Calculated properties

crystal  space group  method  result
HfHgCuKO4  P2/m, No. 10  hybrid DFT (HSE06)  computed minimum direct energy gap 3.07 eV; density ρ 6.76 g/cc; E_hull (compound itself excluded from the hull) 83 meV per atom
Ag2Y5 (100)  C2/c, No. 15  DFT (r2SCAN)  surface energy per unit area 1.12 J/m²
WTi5Zr3AlO20  P1, No. 1  DD-r²SCANH with spin-orbit coupling  offset of the lowest direct gap above the band gap computed with DD-r²SCANH 0.08 eV
SrCu2O4  Fmmm  hybrid DFT (HSE06)  magnetic moment 0.00 μB per atom